PBEsol on HSE06 geometries run on zinc-blende GaP [F-43m], Si on Ga's site next to a vacancy of Ga, charge 0, spin 1, about Cs symmetry, nucleus: P with 3 Ga at 2.35 Å, with the most spin, mean of 2 alike (remark: the isotropic part lacks core polarization; in a test radical the isotropic part was over 25% off the all-electron value) finished: isotropic ³¹P hyperfine coupling a = 183 MHz, axial ³¹P hyperfine coupling b (A∥ = a + 2b) = 74.8 MHz
r²SCAN on HSE06 geometries run on zinc-blende indium(III) phosphide, indium-on-phosphorus antisite, charge -1, spin 1/2, about Cs symmetry, nucleus: P with 4 In at 2.54 to 2.57 Å, 4.32 Å from the atom with the most spin (remark: the isotropic part lacks core polarization) finished: isotropic ³¹P hyperfine coupling a = 49.1 MHz, axial ³¹P hyperfine coupling b (A∥ = a + 2b) = 13.0 MHz